Simulation summary

According to ωB97M-V/SMD//B3LYP-D4, the aqueous cleavage of the Si-Ge bond of Si(GeH3)(OH)2-GeH3 (a cluster model of SiGe) by OH⁻ (1 further explicit water, etchant at 1 mol/L, associative path) (remark: this method missed its lab check; with so few waters the barrier may be far off; ωB97M-V's barriers for Ge and SiGe are far above those from measured etch rates) has a gas-phase electronic part of the Gibbs energy barrier at 25 °C of 50.0 kJ/mol, a continuum solvation part of the Gibbs energy barrier at 25 °C of 2.7 kJ/mol, a zero-point part of the Gibbs energy barrier at 25 °C of -5.9 kJ/mol, a thermal enthalpy part of the Gibbs energy barrier at 25 °C of -3.3 kJ/mol and an entropic (-TΔS) part of the Gibbs energy barrier at 25 °C of 8.2 kJ/mol.
According to hybrid DFT (HSE06), nitrogen at the oxygen position complexed with silver at the zinc position in ZnO (charge +3, spin 1/2, about Cs symmetry, nucleus: O with 3 Zn at 1.93 to 2.02 Å and 1 Ag at 2.00 Å, 3.11 Å from the atom with the most spin, mean of 2 alike) has a principal ¹⁷O hyperfine value (smallest in size) of -4.47 MHz, a principal ¹⁷O hyperfine value (middle in size) of -4.83 MHz, a principal ¹⁷O hyperfine value (largest in size) of 17.8 MHz and a core-polarization part of the isotropic ¹⁷O hyperfine coupling of -6.68 MHz.
At the transition-state theory on HSE06-D3(BJ) on r²SCAN+rVV10 geometries level, 1H-WSe2 monolayer (free-standing) with two nearest-possible Se vacancies on opposite faces, plus one H atom (remark: not checked against measurements; only between two bound sites, not for getting free; rough, by a factor of ten or more; no tunnelling) shows a log10 of the rate of crossing the barrier through the sheet in s⁻¹ (from where it lands, 25 °C) of 3.6 and a log10 of the rate of crossing the barrier through the sheet in s⁻¹ (from where it lands, 400 °C) of 8.9.
At the HSE06 ΔSCF on r²SCAN geometries level, an O atom (neighbours Ga at 1.84 Å (which has 4 O), Zn at 1.87 Å (4 O), In at 2.12 Å (5 O); 3.91 Å from the defect) at an O vacancy holding one H (charge -1; as H on metal; the missing O was bonded to 2 In and 1 Ga; nearest metals In at 1.6 Å, In at 2.1 Å, Ga at 2.4 Å, Zn at 3.6 Å and In at 3.9 Å) in a-In–Ga–Zn–O with cation ratio In:Ga:Zn = 10:1:1 (remark: not checked against measurements; a learned potential made the glass; it may ionize in a larger cell; metals trap two of the electrons, and in HSE06 such forms are almost never as stable as charge +1; without the cell's charged background, about 0.2 eV higher per unit of positive charge) shows a core-level O 1s binding-energy shift (relative to its element's mean in the defect-free film) of 0.01 eV.
At the DFT (r2SCAN) level, a Zn atom (bonded to 4 O; 2.90 Å from the defect) at interstitial H (charge -1; as H on metal; nearest metals Zn at 1.7 Å, Ga at 1.7 Å, Zn at 2.5 Å, Zn at 2.9 Å and Zn at 3.1 Å) in amorphous In-Ga-Zn oxide (In:Ga:Zn = 1:3:6) (remark: not checked against measurements; a learned potential made the glass; usually not the lowest form at this charge; without the cell's charged background, about 0.2 eV higher per unit of positive charge; with the core hole its sign may differ) shows an initial-state Zn 1s binding-energy shift (relative to its element's mean in the defect-free film) of -0.22 eV and an initial-state Zn 1s binding-energy shift (relative to the same atom without the defect) of -0.07 eV.
According to DD-PBE0 on HSE06 geometries, lanthanum at the zirconium position complexed with fluorine at the oxygen position in ordered Hf0.5Zr0.5O2 (space group Pc) (polar orthorhombic phase, Hf and Zr in alternate (001) planes, charge +1, spin 1/2, on the O site with 2 Hf and 1 Zr at a mean 2.11 Å, about C1 symmetry, nucleus: La with 7 O at 2.29 to 2.94 Å and 1 F at 2.47 Å, part of the defect, 2.32 Å from the atom with the most spin) (remark: a lower, rearranged state exists; the isotropic part lacks core polarization) has an isotropic ¹³⁹La hyperfine coupling a of 103 MHz and an axial ¹³⁹La hyperfine coupling b (A∥ = a + 2b) of 49.0 MHz.
According to ωB97X-D3(BJ), gaseous SbMe2(OiPr)⁺ (doublet, cation of: isopropoxodimethylantimony) has a Hirshfeld charge on the Sb atom of 0.72 e, a Hirshfeld charge on each methyl ligand of 0.11 e, a Hirshfeld charge on the isopropoxo ligand of 0.04 e, a Hirshfeld spin population on the Sb atom of 0.56, a Hirshfeld spin population on each methyl ligand of 0.13 and a Hirshfeld spin population on the isopropoxo ligand of 0.18.
According to transition-state theory on PBEsol with r²SCAN+rVV10's prefactor, a single B adatom on Mo(211) (remark: the same calculation in r2SCAN+rVV10 missed its lab check on barriers; the saddle lies beneath the surface; the prefactor is assumed, and may be tenfold off) has a rate per path of hopping in the second easiest direction (25 °C) of 1.5e-19 s⁻¹, a rate per path of hopping in the second easiest direction (100 °C) of 3.7e-13 s⁻¹, a rate per path of hopping in the second easiest direction (250 °C) of 7e-06 s⁻¹ and a rate per path of hopping in the second easiest direction (400 °C) of 0.077 s⁻¹.